WAl5 (space group P6322)
functional: r2SCAN
net magnetization: 0.00 μB/atom